DFT results

Crystal	Symmetry	Theory	E_form [eV/atom]
Fe1 Si3 U4	I4/mcm	r2SCAN meta-GGA	-0.3